[LDA] half-Heusler YNiBi (F-43m): G_Hill = 60.58 GPa, polycrystalline Young's modulus (Hill) = 151.5 GPa, elastic modulus C11 = 203.2 GPa, elastic modulus C12 = 50.19 GPa, elastic modulus C44 = 51.80 GPa
[PBE+SOC] SrScB4C4 (P4/m), -3% uniaxial strain along [110]: D(E) averaged from about 0.2 eV below to about 0.2 eV above E_F = 0.111 states/eV per atom